DFT results

bixbyite In₂O₃ [Ia3̄, no. 206], complex of a C atom occupying an O lattice site and a Ti atom occupying an In lattice site, C1-symmetric defect with net charge +1; HSE06 at r2SCAN's lattice; length of the defect's C-O bond: 1.487 Å
clean Ta(110), C atom (bonded to O and Mo; one of 2 alike) of intact adsorbed Mo(CO)6, surface coverage 0.81 nm⁻²; r2SCAN+rVV10; r(C-O): 1.15 Å; r(C-Mo): 2.00 Å; height along the surface normal, measured from the adsorbate-free slab's topmost heavy atom: 3.6 Å